First-principles data

Sc-Nb co-doped m-ZrO2 (P21/c), 12.5 cat% Sc and 12.5 cat% Nb, unstressed, disorder represented by a single Zr24Sc4Nb4O64 quasirandom cell; DFT-LDA (remark: not checked against measurements); mean high-frequency relative permittivity: 5.49
polar orthorhombic (Pca21) ZrO2 with Er on 6.25% of the cation sites and compensating vacancies on 1.56% of the O sites, stress-free, one quasi-random Zr30Er2O63 cell; r2SCAN meta-GGA (remark: not checked against measurements); mean high-frequency relative permittivity: 4.95
P42/nmc ZrO2 containing 6.25 cation% Sc, compensating O vacancies on 1.56% and further uncompensated O vacancies on 1.56% of the O sites, unstressed, disorder represented by a single Zr30Sc2O62 quasirandom cell; r2SCAN+rVV10 (remark: not checked against measurements); mean high-frequency relative permittivity: 5.27
polar orthorhombic (Pca21) Hf0.5Zr0.5O2 with Ti on 6.25% of the cation sites, unstressed, disorder represented by a single Hf15Zr15Ti2O64 quasirandom cell; GGA-PBEsol (remark: not checked against measurements); mean high-frequency relative permittivity: 5.47
monoclinic (P21/c) ZrO2 with Sc on 6.25% of the cation sites and F on 3.12% of the anion sites, stress-free, one quasi-random Zr30Sc2O62F2 cell; DFT-LDA (remark: not checked against measurements); mean high-frequency relative permittivity: 5.20
polar orthorhombic ZrO2 whose cation sites are 6.25% Gd and 3.12% Ge, with 1.56% of the O sites vacant to compensate, unstressed, disorder represented by a single Zr29Gd2GeO63 quasirandom cell; r2SCAN meta-GGA (remark: not checked against measurements); mean high-frequency relative permittivity: 4.93
ZrO2 (polar orthorhombic Pca2₁) doped with Sm on 18.8% of the cation sublattice and charge-balanced by vacancies on 4.69% of O sites, unstressed, disorder represented by a single Zr26Sm6O61 quasirandom cell; GGA-PBEsol (remark: not checked against measurements; the polar phase is strongly distorted); mean high-frequency relative permittivity: 5.28
cation–anion codoped Pca2₁ Hf0.5Zr0.5O2 (Ta on 3.12% of cation sites, N on 1.56% of anion sites), unstressed, disorder represented by a single Zr16Hf15TaO63N quasirandom cell; DFT-LDA (remark: not checked against measurements); mean high-frequency relative permittivity: 5.43
polar Pca2₁ phase of HfO2 with 12.5 cat.% Ga and 12.5 cat.% Nb, unstressed, disorder represented by a single Hf24Ga4Nb4O64 quasirandom cell; r2SCAN meta-GGA (remark: not checked against measurements); mean high-frequency relative permittivity: 4.84
tetragonal (P42/nmc) ZrO2 with La on 6.25% of the cation sites and compensating vacancies on 1.56% of the O sites, with the dopants filling adjacent cation planes in turn, normal to the polar phase's c axis, stress-free, Zr30La2O63 cell; r2SCAN+rVV10 (remark: not checked against measurements); mean high-frequency relative permittivity: 5.06
ZrO2 (polar orthorhombic Pca2₁) doped with Bi on 18.8% of the cation sublattice and charge-balanced by vacancies on 4.69% of O sites, unstressed, disorder represented by a single Zr26Bi6O61 quasirandom cell; r2SCAN+rVV10 (remark: not checked against measurements; a more distorted form of the stress-free polar phase is lower); mean high-frequency relative permittivity: 5.29
tetragonal (P42/nmc) Hf0.5Zr0.5O2 with Ni on 9.38% of the cation sites and compensating vacancies on 4.69% of the O sites, stress-free, one quasi-random Zr15Hf14Ni3O61 cell; DFT-LDA (remark: not checked against measurements; the tetragonal cell is distorted, and is tetragonal only on average); mean high-frequency relative permittivity: 5.52
P42/nmc HfO2 containing 6.25 cation% La, compensating O vacancies on 1.56% and further uncompensated O vacancies on 3.12% of the O sites, unstressed, disorder represented by a single Hf30La2O61 quasirandom cell; DFT-LDA (remark: not checked against measurements; the tetragonal cell is distorted, and is tetragonal only on average); mean high-frequency relative permittivity: 5.59
tetragonal (P42/nmc) HfO2 co-doped with 12.5 at.% Lu and 12.5 at.% Nb (cation basis), unstressed, disorder represented by a single Hf24Lu4Nb4O64 quasirandom cell; HSE06 hybrid DFT (remark: not checked against measurements; the tetragonal cell is distorted, and is tetragonal only on average); mean high-frequency relative permittivity: 4.50
polar orthorhombic ZrO2 whose cation sites are 6.25% Y and 3.12% Ti, with 1.56% of the O sites vacant to compensate, unstressed, disorder represented by a single Zr29Y2TiO63 quasirandom cell; r2SCAN meta-GGA (remark: not checked against measurements); mean high-frequency relative permittivity: 4.99
Sc-doped, O-deficient tetragonal ZrO2 (P42/nmc) with Sc on 6.25% of cation sites and compensating vacancies on 1.56% of O sites, lattice-matched to the polar phase's (111) plane under -1% biaxial strain, own minimum-energy orientation, cation disorder from a single Zr30Sc2O63 SQS; DFT-LDA (remark: not checked against measurements); mean high-frequency relative permittivity: 5.55
Pb-doped, O-deficient tetragonal HfO2 (P42/nmc) with Pb on 9.38% of cation sites and compensating vacancies on 4.69% of O sites, unstressed, disorder represented by a single Hf29Pb3O61 quasirandom cell; GGA-PBEsol (remark: not checked against measurements; the tetragonal cell is distorted, and is tetragonal only on average); mean high-frequency relative permittivity: 5.33
tetragonal (P42/nmc) ZrO2 with Ce on 6.25% of the cation sites, clamped to the polar phase's (001) plane at 0% biaxial strain, in its own lowest orientation, one quasi-random Zr30Ce2O64 cell; r2SCAN meta-GGA (remark: not checked against measurements); mean high-frequency relative permittivity: 5.18
polar orthorhombic (Pca21) HfO2 with Y on 6.25% of the cation sites and compensating vacancies on 1.56% of the O sites, with the dopants filling adjacent cation planes in turn, normal to the polar phase's c axis, stress-free, Hf30Y2O63 cell; HSE06 hybrid DFT (remark: not checked against measurements); mean high-frequency relative permittivity: 4.36
monoclinic HfO2 of space group P21/c doped with La (6.25% of cation sites) and Y (6.25% of cation sites), compensated by vacancies on 3.12% of O sites, unstressed, disorder represented by a single Hf28La2Y2O62 quasirandom cell; DFT-LDA (remark: not checked against measurements); mean high-frequency relative permittivity: 4.91
tetragonal (P42/nmc) ZrO2 with Sc on 6.25% of the cation sites and Nb on 6.25% of the cation sites, stress-free, one quasi-random Zr28Sc2Nb2O64 cell; r2SCAN meta-GGA (remark: not checked against measurements); mean high-frequency relative permittivity: 5.11
tetragonal (P42/nmc) HfO2 with Si on 6.25% of the cation sites, with the dopants filling adjacent cation planes in turn, normal to the polar phase's b axis, stress-free, Hf30Si2O64 cell; HSE06 hybrid DFT (remark: not checked against measurements; the tetragonal cell is distorted, and is tetragonal only on average); mean high-frequency relative permittivity: 4.31
Si-doped monoclinic Hf0.5Zr0.5O2 (P21/c) with 3.12% of cation sites substituted, unstressed, disorder represented by a single Zr16Hf15SiO64 quasirandom cell; r2SCAN meta-GGA (remark: not checked against measurements); mean high-frequency relative permittivity: 4.66
lanthanum and fluorine co-doped monoclinic HfO2 (P21/c) with cation-site and anion-site dopant fractions of 3.12% and 1.56% respectively, unstressed, disorder represented by a single Hf31LaO63F quasirandom cell; GGA-PBEsol (remark: not checked against measurements); mean high-frequency relative permittivity: 4.92
monoclinic HfO2, space group P21/c, doped with barium (3.12% of cation sites) and containing 1.56% compensating oxygen vacancies, unstressed, disorder represented by a single Hf31BaO63 quasirandom cell; HSE06 hybrid DFT (remark: not checked against measurements); mean high-frequency relative permittivity: 4.25
titanium-doped tetragonal-phase Hf0.5Zr0.5O2 (P42/nmc), doping level 6.25% of cation sites, lattice-matched to the polar phase's (001) plane under -2% biaxial strain, own minimum-energy orientation, cation disorder from a single Hf15Zr15Ti2O64 SQS; DFT-LDA (remark: not checked against measurements); mean high-frequency relative permittivity: 5.52
tetragonal (P42/nmc) Hf0.5Zr0.5O2 doped with Ge on 6.25% of the cation sites, plus uncompensated vacancies on 1.56% of the O sites, unstressed, disorder represented by a single Hf15Zr15Ge2O63 quasirandom cell; r2SCAN meta-GGA (remark: not checked against measurements; the tetragonal cell is distorted, and is tetragonal only on average); mean high-frequency relative permittivity: 4.90
HfO2:Zr (space group P42/nmc, 75 at.% Zr on a cation basis, dopants successively filling neighboring cation planes ⊥ the polar phase's a axis), unstrained Zr24Hf8O64 supercell; HSE06 hybrid DFT (remark: not checked against measurements); mean high-frequency relative permittivity: 4.67
monoclinic (P21/c) HfO2 with W on 6.25% of the cation sites and compensating vacancies on 3.12% of the cation sites, stress-free, one quasi-random Hf29W2O64 cell; r2SCAN meta-GGA (remark: not checked against measurements); mean high-frequency relative permittivity: 4.66
tetragonal (P42/nmc) Hf0.5Zr0.5O2 with Ge on 6.25% of the cation sites and Ti on 6.25% of the cation sites, stress-free, one quasi-random Hf14Zr14Ge2Ti2O64 cell; r2SCAN meta-GGA (remark: not checked against measurements; the tetragonal cell is distorted, and is tetragonal only on average; the cell is held, and may deform if free); mean high-frequency relative permittivity: 4.92
t-phase (P42/nmc) Hf0.75Zr0.25O2 with an uncompensated O-vacancy concentration of 1.56% of O sites, unstressed, disorder represented by a single Hf24Zr8O63 quasirandom cell; HSE06 hybrid DFT (remark: not checked against measurements); mean high-frequency relative permittivity: 4.69
polar orthorhombic Hf0.5Zr0.5O2 whose cation sites are 6.25% Ga and 6.25% Sc, with 3.12% of the O sites vacant to compensate, unstressed, disorder represented by a single Hf14Zr14Ga2Sc2O62 quasirandom cell; GGA-PBEsol (remark: not checked against measurements; a more distorted form of the stress-free polar phase is lower); mean high-frequency relative permittivity: 5.20